Computed values

| crystal | case | theory | remark | min. Hf-O bond distance [Å] | d_max(Hf–O) [Å] |
|---|---|---|---|---|---|
| bare, unpassivated (001) surface of the monoclinic polymorph of HfO2 | surface Hf atom (bonded to 6 O; 0.8 Å below the adsorbate-free surface's top heavy atom) beside intact adsorbed AlMe2Cl, coverage 0.95 per nm² | r2SCAN+rVV10 | the surface is metastable, as it has a lower form; a bond of the surface opens | 2.03 | 2.25 |